DFT results

formula  symmetry  system  theory  remark  result
CdAsP  I212121  -  r²SCAN  -  mean on-site force constant Φ_ii of Cd 74 N/m; mean on-site force constant Φ_ii of As 159 N/m; mean on-site force constant Φ_ii of P 167 N/m
YCuOS  No. 129  mobile electrons  r2SCAN+SOC  -  S (300 K, doping 1e+18 cm⁻³) -372 μV/K; S (300 K, doping 1e+19 cm⁻³) -186 μV/K; S (300 K, doping 1e+20 cm⁻³) -59 μV/K
Sr3AsP  No. 14  -  r2SCAN+rVV10  -  root-mean-square displacement of Sr along one axis at 298 K 0.112 Å; root-mean-square displacement of As along one axis at 298 K 0.106 Å; root-mean-square displacement of P along one axis at 298 K 0.104 Å
Sc4Bi3Se  No. 65  -  PBEsol+SOC  -  intraband plasma frequency Ω_p 3.3 eV; rms Fermi velocity 0.50 ×10⁶ m/s; sum of the spin-up and spin-down DOS at the Fermi energy 0.41 per eV per atom; electron-phonon coupling strength 0.30; λ_tr 0.35; phonon energy ħω where cumulative λ_tr(ω) reaches λ_tr/2 17 meV
GaRhF6  No. 148  at a temperature of 600 K  r²SCAN  -  cubic anharmonic force as a percentage of the harmonic force at classical thermal displacements 24; 4ph percentage of the scattering rate of heat-carrying modes 13; percent of lattice heat conduction due to interband phonon tunneling 7
Fr2LiBiBr6  No. 225  -  r2SCAN+rVV10  without LO-TO splitting  highest-frequency Γ mode without LO–TO splitting 202 1/cm
K2CdPb  No. 63  -  r²SCAN  -  root-mean-square displacement of K along one axis at 0 K 0.075 Å; root-mean-square displacement of Cd along one axis at 0 K 0.053 Å; root-mean-square displacement of Pb along one axis at 0 K 0.043 Å
Mn2Fe(PO4)3  No. 15  -  r2SCAN+U  -  mean on-site force constant Φ_ii of Mn 340 N/m; mean on-site force constant Φ_ii of Fe 179 N/m; mean on-site force constant Φ_ii of P 962 N/m; mean on-site force constant Φ_ii of O 343 N/m
Ba9Ge4O  No. 87  mobile electrons  HSE06+SOC  -  S (600 K, doping 1e+18 cm⁻³) -319 μV/K; S (600 K, doping 1e+19 cm⁻³) -287 μV/K; S (600 K, doping 1e+20 cm⁻³) -154 μV/K; S (600 K, doping 1e+21 cm⁻³) -54 μV/K
orthorhombic gadolinium indate  -  -  r²SCAN  -  square root of the a-axis mean-square displacement of O at 298 K 0.086 Å; √⟨u_b²⟩ of O at 298 K 0.109 Å; root-mean-square displacement of oxygen along the c axis at 298 K 0.091 Å
potassium trisulfide  No. 36  -  r2SCAN+rVV10 and r2SCAN  -  elastic stiffness constant C44 11.4 GPa; elastic stiffness constant C55 15.7 GPa; elastic stiffness constant C66 14.7 GPa
LaAgO2  P63/mmc  at 600 K  r²SCAN  -  cubic anharmonic force as a percentage of the harmonic force at classical thermal displacements 28; 4ph percentage of the scattering rate of heat-carrying modes 23; percent of lattice heat conduction due to interband phonon tunneling 4